Li2YO6I (R-3), 8 GPa
functional: PBEsol
average volume per atom: 10.8 Å^3/atom